Simulation summary

When A15 Nb3Ga in Pm-3n is calculated with r2SCAN+SOC, the heat of formation is -0.2 eV/atom.